At the r2SCAN with hybrid band edges level, a-Si₀.₆Al₀.₄O₁.₈ on top of indium arsenide (remark: a learned potential made the glass; this method failed its lab check) shows an electron barrier of 5.133 eV and a hole barrier of 3.338 eV.